First-principles data

When a neutral Hf interstitial in HfZr4C2N3 [C2/m] (30-atom cell) is calculated with PBE, the maximum host-atom displacement Δr_max is 0.650 angstrom.
We ran LDA on a (11-20)-oriented surface of GaInNAs [P3m1] (5.6 Å film) and found that its computed direct gap Eg,dir is 0.706 eV.
We ran PBE on a sheet of MoSe2 and found that its E_vac − E_CBM is 3.87 eV.
When an ultrathin sheet of Zr2Hf2Se3S5 is calculated with BLYP, the ionization potential (IP) is 5.77 eV.
We ran LDA on RhRu2 [C2/c] and found that its DOS near EF (about ±0.2 eV) is 0.835 states/eV per atom.
When Os4GeSn3 [R3] is calculated with MACE-MPA-0 (machine-learned potential), the elastic modulus C44 is 68.23 GPa, the max. Γ phonon freq. (computed cell) is 229.1 1/cm, the Poisson's ratio (Voigt–Reuss–Hill average) is 0.311, the polycrystalline longitudinal sound velocity is 4.339 km/s, the transverse acoustic velocity vT in polycrystalline form is 2.270 km/s and the Debye temperature from elastic constants is 295.2 K.
When a (100)-oriented surface of NiCoSi [Pmn21] (3.7 Å film) is calculated with r²SCAN, the DOS near EF (about ±0.2 eV) is 1.355 states/eV per atom.
We ran PBE on a (100)-oriented surface of Sn8AuPd [C222] (13.2 Å film) and found that its work function φ is 4.16 eV.
We ran PBE on Mo2N [P63/mmc] and found that its lattice constant a is 2.871 angstrom, its c-axis length is 10.22 angstrom, its ρ_calc is 9.377 g/cm^3, its mean nearest-neighbour distance is 2.172 angstrom and its minimum interatomic distance is 2.172 angstrom. In experiments on Mo2N (phase not stated), the density is 9.46 g/cm³.
When HgZnSeTe [R3m] is calculated with PBE, the lattice constant a is 4.417 angstrom, the c-axis length is 21.37 angstrom, the ρ_calc is 6.521 g/cm^3, the mean nearest-neighbour distance is 2.586 angstrom and the average distance d_avg from Te to the 4 nearest atoms is 2.729 angstrom.
When a neutral S vacancy defect (VS) (site 1 of 2) in Ga8Te3Se3S2 [Pm] (32-atom cell, from the pure elements) is calculated with LDA (remark: doubtful: it includes the strain energy of another functional's geometry), the formation energy E_f is 3.22 eV.
When a neutral Sb vacancy defect (VSb) (next to 1 Ga and 3 In) in GaInPSb [R3m] (32-atom cell) is calculated with PBEsol (remark: doubtful), the total magnetic moment per cell is 0.332 μB and the largest local magnetic moment (spin contribution) is 0.020 μB.
When bcc elemental iron [Im-3m] is calculated with PBE, the DOS near EF (about ±0.4 eV) is 0.935 states/eV per atom, the near-EF spin polarization is 32.11 % and the largest local magnetic moment (spin contribution) is 2.236 μB. As measured, Fe (Im-3m) has an ordered moment of 2.2 μB (for Fe, polarized neutron diffraction).
When a (11-20)-oriented surface of WZrC2 [P-6m2] (7.6 Å film) is calculated with PBEsol, the DOS near EF (about ±0.2 eV) is 0.518 states/eV per atom.
When a (101)-oriented surface of dicobalt boride [I4/mcm] (4.8 Å film) is calculated with PBEsol, the net magnetic moment μ is 0.68 μB/atom.
When orthorhombic tridymite (SiO2) [C2221] is calculated with PBEsol, the computed largest energy gap near the Fermi level is 5.584 eV and the computed E_LUMO − E_HOMO is 5.584 eV. When SiO2 (phase not stated) is measured, the band gap is 9.0 eV (indirect).